1. OH-terminated α-cristobalite SiO2(101) with 4.9 OH nm⁻² as single silanols, reaction O-H* + GeCl4 + NMe3 → O-GeCl3* + NMe3·HCl (first ligand exchange), calculated in a cell of 1.63 square nanometers: HSE06-D3(BJ)//r²SCAN+rVV10 (remark: not checked against measurements) ΔE_coads, both molecules before reaction, negative if bound -1.46 eV, overall reaction energy ΔE (isolated reactants → isolated products) -0.63 eV, E(separated products) − E(separated reactants) at the best site found -0.82 eV, net energy change for adsorption plus surface reaction, starting from separated reactants and excluding product desorption -1.93 eV, E_des of the gas-phase product 1.31 eV